Simulation summary

Sr/Ta co-substituted anatase TiO2 with 1 Sr and 2 Ta on the Ti sublattice per 8 f.u., fully optimized lattice, most stable atomic arrangement found
functional: r²SCAN+rVV10
remark: this method missed its lab check; these methods wrongly put other TiO2 phases below rutile
E_rel (rutile reference): -89.3 meV per formula unit

anatase TiO2 with 1 Ca for Ti and 2 Ta for Ti in 16 formula units, lowest arrangement found, stress-free
functional: HSE06 on r²SCAN+rVV10 geometries
remark: the same calculation in r2SCAN+rVV10 missed its lab check; the rutile cell can't hold a distortion that may lower it; these methods wrongly put other TiO2 phases below rutile
E_rel (rutile reference): -73.7 meV per formula unit

Be/Sb co-substituted anatase TiO2 with 1 Be and 2 Sb on the Ti sublattice per 8 f.u., fully optimized lattice, most stable atomic arrangement found
functional: DFT (PBEsol)
remark: the same calculation in r2SCAN+rVV10 missed its lab check; the rutile cell is partly reconstructed; these methods wrongly put other TiO2 phases below rutile
E_rel (rutile reference): 73.5 meV per formula unit

brookite TiO2 with 3 Ce for Ti in 8 formula units, one quasi-random cell, stress-free
functional: DFT (PBEsol)
remark: the same calculation in r2SCAN+rVV10 missed its lab check; the brookite cell is partly reconstructed; these methods wrongly put other TiO2 phases below rutile; the brookite cell's phonons weren't tested
E_rel (rutile reference): -98.9 meV per formula unit

α-PbO2-structured TiO2 with 1 Dy_Ti and 1 Ta_Ti substitutions in 8 formula units, fully optimized lattice, most stable atomic arrangement found
functional: DFT (PBEsol)
remark: the same calculation in r2SCAN+rVV10 missed its lab check; the α-PbO2-type cell is partly reconstructed; these methods wrongly put other TiO2 phases below rutile; the α-PbO2-type cell's phonons weren't tested
E_rel (rutile reference): -84.9 meV per formula unit

anatase cell of 12 TiO2 units with Sc occupying 3 of the Ti sites and 1 of the interstitial sites, fully optimized lattice, most stable atomic arrangement found
functional: r²SCAN+rVV10
remark: this method missed its lab check; the rutile cell can't hold a distortion that may lower it; these methods wrongly put other TiO2 phases below rutile
E_rel (rutile reference): -50.5 meV per formula unit

baddeleyite-type TiO2 with 2 Zr for Ti in 8 formula units, one special quasirandom structure, stress-free
functional: DFT-LDA
remark: not checked against measurements; these methods wrongly put other TiO2 phases below rutile; the baddeleyite-type cell's phonons weren't tested
E_rel (rutile reference): -81.0 meV per formula unit

Ga/Ta co-substituted anatase TiO2 with 2 Ga and 2 Ta on the Ti sublattice per 8 f.u., fully optimized lattice, most stable atomic arrangement found
functional: r²SCAN+rVV10
remark: this method missed its lab check; these methods wrongly put other TiO2 phases below rutile
E_rel (rutile reference): 32.2 meV per formula unit